Simulation summary

crystal, symmetry, method, remark, result
SrCaFe₂As₂F₂, P4mm, r2SCAN and PBEsol+U, signs depend on the cell's orientation, piezoelectric matrix element d15 (strain-charge form) -4.2 pC/N; piezoelectric matrix element d31 (strain-charge form) -0.5 pC/N; piezoelectric matrix element d33 (strain-charge form) 0.4 pC/N
Zr2FePtBi2, I-42d, DFT (r2SCAN), signs depend on the cell's orientation, piezoelectric matrix element d14 (strain-charge form) 14.6 pC/N; piezoelectric matrix element d36 (strain-charge form) 32.6 pC/N
La₃Y₁₃O₂₄, P1, DFT (r2SCAN), signs depend on the cell's orientation, piezoelectric matrix element d11 (strain-charge form) 0.5 pC/N; piezoelectric matrix element d12 (strain-charge form) -0.3 pC/N; piezoelectric matrix element d13 (strain-charge form) 0.0 pC/N; piezoelectric matrix element d14 (strain-charge form) -0.4 pC/N; piezoelectric matrix element d15 (strain-charge form) -0.3 pC/N; piezoelectric matrix element d16 (strain-charge form) 0.3 pC/N
Ag2In2SiSe6, Cc, r2SCAN+rVV10 and r2SCAN, signs depend on the cell's orientation, piezoelectric matrix element d11 (strain-charge form) 1.8 pC/N; piezoelectric matrix element d12 (strain-charge form) -0.6 pC/N; piezoelectric matrix element d13 (strain-charge form) -2.5 pC/N; piezoelectric matrix element d15 (strain-charge form) 0.1 pC/N; piezoelectric matrix element d24 (strain-charge form) 5.1 pC/N; piezoelectric matrix element d26 (strain-charge form) -6.0 pC/N
SmMg₂H₇, P4₁2₁2, DFT (r2SCAN), signs depend on the cell's orientation, piezoelectric matrix element d14 (strain-charge form) -0.6 pC/N
Cu2ZnSiSe2S2, C2, DFT (r2SCAN), signs depend on the cell's orientation, piezoelectric matrix element d34 (strain-charge form) -1.3 pC/N; piezoelectric matrix element d36 (strain-charge form) -1.0 pC/N
Ba₅HfN₄F₂, Amm2, DFT (r2SCAN), signs depend on the cell's orientation, piezoelectric matrix element d15 (strain-charge form) 14.7 pC/N; piezoelectric matrix element d24 (strain-charge form) -39.3 pC/N; piezoelectric matrix element d31 (strain-charge form) 9.6 pC/N; piezoelectric matrix element d32 (strain-charge form) -9.8 pC/N; piezoelectric matrix element d33 (strain-charge form) -3.9 pC/N
chalcopyrite LiAlTe₂, -, r2SCAN+rVV10 and r2SCAN, signs depend on the cell's orientation, piezoelectric matrix element d14 (strain-charge form) 2.4 pC/N; piezoelectric matrix element d36 (strain-charge form) 5.8 pC/N